We ran r²SCAN+rVV10 on the reaction WCl5 → WCl4* + Cl* (dissociative adsorption) on bare Nb(110) (1.23 nm² cell) (remark: not checked against measurements; other bonds change too) and found that its overall reaction energy, from the separated reactants to the product is -8.76 eV.